Computed values

| formula | symmetry | system | method | remark | E_surf [J/m2] |
|---|---|---|---|---|---|
| Ga3Al2P4Sb | Cm | (010) surface, 7.9 Å film | r²SCAN+SOC | doubtful: it includes the strain energy of another functional's geometry | 0.81 |
| Ti7Nb3(100) | #12 | slab thickness = 13.0 Å | HSEsol | doubtful: it includes the strain energy of another functional's geometry | 2.44 |
| SrAg5Se4(100) | #71 | slab thickness = 6.3 Å | PET-OMat-S (machine-learned potential) | - | 0.36 |
| Ti2PdSi2(100) | #127 | slab thickness = 6.2 Å | HSE06 | doubtful: it includes the strain energy of another functional's geometry | 2.18 |
| Ta2Ge(101) | #140 | slab thickness = 6.0 Å | PET-OMat-S (machine-learned potential) | - | 2.00 |
| ZrMoSi(001) | #62 | slab thickness = 8.2 Å | optB88-vdW | doubtful: it includes the strain energy of another functional's geometry | 2.51 |
| AgInSTe | Cc | (010) surface, 4.3 Å film | PET-OMat-S+D3(BJ) (machine-learned potential) | - | 0.42 |
| marcasite-type OsTe2(100) | - | slab thickness = 15.8 Å | PET-MAD-S 1.6 (machine-learned potential) | - | 1.60 |
| IrGa2O6(001) | #58 | slab thickness = 12.5 Å | PBEsol | - | 1.49 |
| K2PdNiH6(11-20) | #164 | slab thickness = 11.2 Å | r2SCAN | - | 0.36 |
| MnCoO4(110) | #74 | slab thickness = 6.0 Å | PBEsol | doubtful | 0.90 |
| Ti2As(001) | #139 | slab thickness = 14.1 Å | PET-OMat-S (machine-learned potential) | - | 1.33 |